## Li3Mg13 (space group Amm2)
r2SCAN results
energy of formation: -0.02 eV/atom

## Eu2Si (space group Pnma)
r2SCAN results
states at the Fermi level: 0.26 per eV per atom

## Zr8O2N (space group P-3m1)
r2SCAN results
quadrupole coupling size (N): 0.447 MHz
highest NQR line (N): 0.335 MHz

## La-Sc-Ir compound LaSc₂Ir₂ (space group I4/mmm, No. 139)
r2SCAN results
mean interband ε2 from 800 to 2500 nm: 33

## KNaSeO₄ (space group I-4, No. 82)
r²SCAN shifted to the HSE06 gap results
refractive index at 589 nm (across c): 1.49
refractive index at 589 nm (along c): 1.48

## zirconium niobium arsenide ZrNb₂As (space group Cmcm, No. 63)
r2SCAN results
nearest neighbours (Nb–As): 2.62 Å
nearest neighbours (Zr–As): 2.81 Å

## cesium bismuth sulfide CsBi₅S₈ (space group C2/m, No. 12)
r²SCAN+rVV10 results
volume: 28.6 Å³/atom

## Ta-Mo compound Ta₃Mo₅ (space group Immm, No. 71)
r2SCAN results
colour CIELAB (L*): 80
colour CIELAB (a*): 1
colour CIELAB (b*): 1
colour CIELAB (C*): 2

## Ni-Sn compound Ni₃Sn₄ (space group R-3m, No. 166)
r2SCAN results
resistivity times mean free path along worst axis: 20.8 ×10⁻¹⁶ Ω m²

## manganese vanadium oxide MnV₂O₅ (space group Cmcm, No. 63)
r²SCAN+U results
largest spin moment within a sphere: 3.94 μB

## calcium gold germanide Ca₂Au₃Ge (space group Pmm2, No. 25)
r2SCAN results
width of hyperbolic range: 0.00 eV
mean interband ε2 from 800 to 2500 nm: 21

## PdRh3Se8 (space group C2/m)
r²SCAN+rVV10 results
electrons per atom (filled shells, Pd 4d): 8.7
band centre from the Fermi level (filled shells, Pd 4d): -3.72 eV
electrons per atom (filled shells, Rh 4d): 7.9
band centre from the Fermi level (filled shells, Rh 4d): -2.55 eV
electrons per atom (filled shells, Se 4p): 4.2
band centre from the Fermi level (filled shells, Se 4p): -3.27 eV